DFT results

When Ta_Zr substitutional defect in amorphous Zr41Si11N48 (arithmetic mean over sites) is calculated with RPBE on r2SCAN geometries (remark: not checked against measurements; a learned potential made the glass; the electronic state varies in some hops; sites were chosen for an easy hop of the host's atom), the barrier to hop into a neighbouring Zr vacancy is 2.09 eV and the activation energy of the vacancy hop relative to Zr's own (barrier difference less binding) is 0.24 eV.

When Pt_Zr substitutional defect in amorphous ZrB2 (arithmetic mean over sites) is calculated with DFT (r2SCAN) (remark: not checked against measurements; a learned potential made the glass; some hops end in hardly any well; sites were chosen for an easy hop of the host's atom), the barrier to hop into a neighbouring Zr vacancy is 1.14 eV.